DFT results

orthorhombic BiOsO<sub>4</sub> (Pnna, no. 52); DFT (r2SCAN); magnetization M 0.0 μ_B/atom
ZnPtS2 (P42/mmc); hybrid DFT (HSE06); calculated minimum direct band gap 2.60 eV